First-principles data

Within GGA-PBEsol, the Sc<sub>4</sub>Ru<sub>3</sub>Fe(100) surface [No. 139] (film thickness 11.2 Å) is found to have a work function of 4.06 eV.
Within HSE, W<sub>In</sub> in chalcopyrite silver indium disulfide [No. 122] (1 in every 8 substituted) (remark: doubtful: the moment doesn't fit the electron count, so bands are partly filled on this k-mesh) is found to have a calculated widest gap near the Fermi level of 0.832 eV, a calculated gap between filled and empty levels of 0.000 eV, a net spin moment of the cell of 1.25 μB and a largest spin moment on one atom of 0.873 μB. Experimentally, undoped AgInS2 (tetragonal chalcopyrite, I-42d) has a band gap of 1.87 eV.